Calculated properties

[r2SCAN+U] niobium vanadium oxide NbVO4 [C2/m, no. 12], at 300 K: cubic anharmonicity of the forces at classical thermal amplitudes as a percentage of the harmonic term = 15, four-phonon percentage of the total scattering rate of heat-carrying phonons = 5, coherence contribution to lattice thermal conductivity in percent = 3
[r2SCAN+rVV10] chromium vanadium sulfide CrV2S6 [P2/c, no. 13], at 600 K: cubic anharmonicity of the forces at classical thermal amplitudes as a percentage of the harmonic term = 24, four-phonon percentage of the total scattering rate of heat-carrying phonons = 11, coherence contribution to lattice thermal conductivity in percent = 11
[r2SCAN] sodium praseodymium osmium oxide NaPr2OsO6 [P21/c, no. 14], at 600 K: cubic anharmonicity of the forces at classical thermal amplitudes as a percentage of the harmonic term = 23, four-phonon percentage of the total scattering rate of heat-carrying phonons = 11, coherence contribution to lattice thermal conductivity in percent = 22
[r2SCAN] CaHf(BO3)2 [R-3], at 300 K: cubic anharmonicity of the forces at classical thermal amplitudes as a percentage of the harmonic term = 14, four-phonon percentage of the total scattering rate of heat-carrying phonons = 4, coherence contribution to lattice thermal conductivity in percent = 4